- OsCd2C6N6 (space group P-31m), neutral vacant Cd site, 30-atom cell: r2SCAN meta-GGA cell spin magnetic moment 2 μB, max. atomic spin moment ms 0.418 μB